Calculated properties

Q: What does rev-vdW-DF2 give for an ordered monolayer of the alcohol C10H5F17O (R-OH → RO* + ½ H2, R = 1H,1H,2H,2H-perfluorodecyl) on bare Cu(111) substrate (molecular coverage 2.6 nm⁻², 1 per periodic cell) (remark: this kind of calculation missed its lab check; such tilts were far too large)?
A: The chain tilt θ_t away from the perpendicular to the surface is 49 deg.

Q: What does rev-vdW-DF2 give for an ordered monolayer of the thiol C6HF5S (R-SH → RS* + ½ H2, R = pentafluorophenyl) on bare W(110) substrate (molecular coverage 4.04 nm⁻², 2 per periodic cell) (remark: this kind of calculation missed its lab check; such changes were mostly too negative)?
A: The work function change upon coating is -0.05 eV.

Q: What does ωB97M-V/SMD//B3LYP-D4 give for the second TS in aqueous-phase acid hydrolysis of the Si-N linkage of the SiF3-NHSiH3 silicon nitride cluster by H3O⁺ (1 further explicit water, etchant at 1 mol/L, associative path; at this point: H transfer)?
A: The Wiberg index of the scissile Si–N bond to the leaving group is 0.52, the IAO atomic charge at the Si centre is 2.04 e and the IAO charge on the leaving N is -0.95 e.

Task: estimate the PW6B95-D3(BJ)//ωB97X-D3(BJ) result for the gas-phase abstraction Cu(Me-amd) + OH → Cu(CH3NC(CH2)NCH3) + H2O (Me-amd: N,N'-dimethylacetamidinate) (remark: the same calculation in ωB97M-V missed its lab check on activation energies).
Answer: Δ‡H at 298 K (doublet PES, referenced to separated reactants) -72.1 kJ/mol

Q: What does rev-vdW-DF2 on r²SCAN+rVV10 geometries give for the reaction Si-H + NH3 → Si-NH2 + H2 of one molecule with one Si-H bond in Si52N56H16 model of Si-rich a-SiN:H with 13% hydrogen content (for one typical 1.49 Å Si–H bond, with the attacked Si bonded to 1 H, 2 N and 1 Si, and the leaving H to 1 Si) (remark: not checked against measurements; the glass is a bond-switching model)?
A: The encounter complex energy relative to the infinitely separated molecule and glass is 0.97 eV.

Q: What does optB88-vdW//rev-vdW-DF2 give for the reaction Ti(C2H5)CpCl2* → TiCpCl2* + C2H5* on Al-terminated Al3Ti(110) (remark: the same calculation in rev-vdW-DF2 missed its lab check; a bond is so stretched that an adsorbate may be little more than its pieces; no saddle was found on the path)?
A: The activation energy along the proposed path, from the adsorbed reactant is 0.37 eV.

Task: estimate the ωB97M-V/SMD//B3LYP-D4 result for the second transition state in the aqueous cleavage of the Si-O bond of SiF3-OSi(OH)3 (a cluster model of SiO2) by water (helped by acetic acid) (3 further explicit waters, etchant at 1 mol/L, associative path; at this point: Si-O forms).
Answer: Wiberg index of the scissile Si–O bond to the leaving group 0.65, IAO atomic charge at the Si centre 2.00 e, IAO charge on the leaving O -1.02 e and Wiberg bond order of the Si–O bond being formed 0.09

Task: estimate the r²SCAN on r²SCAN+rVV10 geometries result for an N atom (bonded to C and Ta) of intact adsorbed Ta(NtBu)(NEt2)3 on Al2O3(0001) (α phase, clean surface) (adsorbate coverage of 0.73 per nm²) (remark: partly dissociated, with a bond stretched by over 18%).
Answer: ground-state partial charge on N from Bader analysis -1.21 e, Bader charge of N with the core hole (hole charge included) -1.10 e and gain in QTAIM electron population of the adsorbate due to the core hole (exaggerates the charge transfer) 0.17

Q: What does r²SCAN molecular dynamics give for one impact of a neutral 25 eV Ar atom on α-cristobalite SiO2(101) bearing 4.9 single silanol groups per nm² (normal incidence, impact parameter 0.60 Å to H (0.1 Å above the top) and 1.31 Å to O (0.3 Å below the top), slab at 0 K, at the instant of peak force on the projectile) (remark: the total energy wasn't well conserved; one trajectory, not a mean)?
A: The kinetic energy carried by the projectile is 17.27 eV.

Q: What does harmonic transition-state theory on RPBE//rev-vdW-DF2 give for the reaction Mo((CH3)3CN)2* → Mo((CH3)3CN)* + (CH3)3CN* on Mo/N-terminated β-Mo2N(001) (remark: the program warned about an electronic state)?
A: The log10 k_fwd (s⁻¹) at 200 °C is -5.7, the log10 k_fwd (s⁻¹) at 300 °C is -2.4, the log10 k_fwd (s⁻¹) at 400 °C is -0.1 and the log10(k_rev/s⁻¹) at 300 °C, per site at unit coverages is 8.8.

Task: estimate the r²SCAN+rVV10//rev-vdW-DF2 result for the reaction Cl2* → 2 Cl* on Si-terminated NiSi2(111) (remark: the same calculation in rev-vdW-DF2 missed its lab check; no saddle, as the path falls straight to the products; a reactant or product has no intact minimum).
Answer: highest energy on the proposed pathway, relative to the vapour-phase reactant -0.26 eV

Task: estimate the DD-RSH-CAM result for Ce on Ge's site in zinc-blende GeSi (F-43m) (remark: a charge may not be stable; not converged with the cell's size; not checked against measurements).
Answer: ZPL (e⁻ capture at q = 0) 0.64 eV, relaxation energy for electron capture in charge state 0 0.22 eV, mean phonon energy of the q → q − 1 electron-capture transition with q = 0 22 meV, lower limit of the Huang-Rhys parameter for electron capture at q = 0 10.0, classical barrier for nonradiative electron capture in the 0 charge state 0.20 eV and emission maximum assuming radiative electron capture by a center of charge 0 0.42 eV

Q: What does DD-RSH-CAM give for Cr on Al's site in Ga7AlAs8 (F-43m) (an ordered alloy) (remark: may be too deep; this method missed its lab check on levels)?
A: The emission FWHM at room temperature for electron capture in charge state 0 is 0.21 eV.

Task: estimate the r²SCAN+rVV10 result for a surface Zn atom (bonded to 3 O, and to I of the adsorbate; 0.1 Å below the adsorbate-free surface's top heavy atom; one of 2 alike) beside reacted SiH2I2 (split into H2ISi (on O and Zn) and I (on Zn)) on bare wurtzite ZnO(10-10) (coverage 0.75 per nm²) (remark: other products may be lower).
Answer: minimum Zn–O bond length 1.91 Å, max. Zn-O bond distance 1.98 Å and length of the Zn-I bond to the adsorbed species 2.71 Å

Task: estimate the harmonic transition-state theory on rev-vdW-DF2 result for the reaction Ru(tmm)(CO)3* → Ru(CH2C(CH)CH2)(CO)3* + H* on Ru(10-15) precovered with 11.8 H per nm² (1.69 nm² cell, tmm: trimethylenemethane) (remark: this method missed its lab check on clean surfaces' barriers; a ligand is bound by another atom than usual; may be too fast, as any rise to the separated fragments isn't counted).
Answer: log10 k_fwd (s⁻¹) at 200 °C 2.8, log10 k_fwd (s⁻¹) at 300 °C 4.6 and log10 k_fwd (s⁻¹) at 400 °C 5.8

Task: estimate the r2SCAN meta-GGA result for gold substituting for ruthenium in Al3Ru2 (I4/mmm) (remark: not checked against measurements).
Answer: defect formation energy of dissolved Au, chemical potentials fixed by bulk Au and bulk Ru 0.72 eV